| compound | symmetry | method | D$_{calc}$ [g/cm³] | cohesive energy of the solid [eV per atom] |
|---|---|---|---|---|
| rhombohedral KBe$_2$Zn$_2$P$_3$ | R$\bar{3}$m | r2SCAN meta-GGA | 3.23 | 3.08 |